When a (001)-oriented surface of ScSeS (C2/m) (film thickness 5.0 Å) is calculated with WC, the E_vac − E_CBM is 4.07 eV.
When a (110)-oriented surface of Ca2MgWN4 (Pmn21) (film thickness 9.5 Å) is calculated with hybrid DFT (HSE06), the E_vac − E_CBM is 1.26 eV.
When a (11-20)-oriented surface of RbCdInCl6 (P312) (film thickness 6.7 Å) is calculated with DFT-LDA, the E_vac − E_CBM is 4.37 eV.
We ran DFT (PBEsol) on a (100)-oriented surface of CoPS (P21/c) (film thickness 10.7 Å) and found that its E_vac − E_CBM is 4.78 eV.
When a 2D sheet of RuSe2 (C2/m) (3L) is calculated with DFT-LDA, the E_vac − E_CBM is 4.56 eV.
When the (11-20) surface of CuHfNS (R-3m) (5.4 Å film) is calculated with r2SCAN+D3(BJ)-ATM, the E_vac − E_CBM is 4.27 eV.
We ran DFT (r2SCAN) on a (11-20)-oriented surface of BaGaGeH (P3m1) (film thickness 6.5 Å) and found that its E_vac − E_CBM is 3.51 eV.
When the (11-20) surface of La2FePdO6 (R-3) (8.5 Å film) is calculated with HISS (remark: not the ground state), the E_vac − E_CBM is 5.27 eV.
We ran DFT (r2SCAN) on a (10-11)-oriented surface of LiSnAs (R-3m) (film thickness 14.4 Å) and found that its E_vac − E_CBM is 3.25 eV.
When a (001)-oriented surface of Rb2SrSnTe4 (I-42m) (film thickness 19.9 Å) is calculated with DFT (r2SCAN), the E_vac − E_CBM is 4.12 eV.
When a (100)-oriented surface of Mg2Zn3S4Se (I-4m2) (film thickness 3.9 Å) is calculated with DFT (r2SCAN), the E_vac − E_CBM is 3.09 eV.
We ran DFT-LDA on a (10-11)-oriented surface of SrMg2As2 (P-3m1) (film thickness 6.8 Å) and found that its E_vac − E_CBM is 2.30 eV.
We ran HISS+SOC on the (010) surface of In2GaAl2As5 (Imm2) (6.2 Å film) and found that its E_vac − E_CBM is 4.67 eV.
We ran HSEsol on a sheet of NiO2 (P63mc) (3 layers) and found that its E_vac − E_CBM is 6.92 eV.
We ran DFT (PBEsol) on a (100)-oriented surface of Rb2PdSSe (Imm2) (film thickness 7.4 Å) and found that its E_vac − E_CBM is 2.37 eV.
We ran PBEsol+D3(BJ) on a (100)-oriented surface of Na2ZnPH (P21/m) (film thickness 17.9 Å) and found that its E_vac − E_CBM is 1.11 eV.
We ran DFT-LDA on the (010) surface of YBiO4 (C2/c) (16.6 Å film) and found that its E_vac − E_CBM is 6.43 eV.
When a (110)-oriented surface of wolframite-type ScNbO4 (P2/c) (film thickness 7.3 Å) is calculated with DFT (r2SCAN), the E_vac − E_CBM is 3.54 eV.
When a (11-20)-oriented surface of InAl4As4Sb (R3m) (film thickness 6.2 Å) is calculated with SG4, the E_vac − E_CBM is 4.81 eV.
When a 2D sheet of KC2N5H4O6 (P1) (2L) is calculated with SCAN+rVV10 (remark: doubtful), the E_vac − E_CBM is 3.69 eV.
When a 2D sheet of SnPtS2Se2 (Cm) (1L) is calculated with rVV10 (remark: doubtful), the E_vac − E_CBM is 4.74 eV.
When a sheet of Sn2S3Se (C2/m) (2 layers) is calculated with TASK, the E_vac − E_CBM is 4.85 eV.
When a 2D sheet of SbSeO (C2) (1L) is calculated with HSE06+D3(BJ), the E_vac − E_CBM is 3.33 eV.
We ran r2SCAN+D3(BJ) on a (100)-oriented surface of In2GaAsSb2 (I-4m2) (film thickness 8.8 Å) and found that its E_vac − E_CBM is 3.94 eV.